[HSE06] monoclinic YTiO3Br (space group C2/m): theoretical least direct gap = 4.38 eV
[r2SCAN+rVV10] La2CdSe4 (space group I-42d), (112) surface, another cut: surface energy = 0.67 J/m²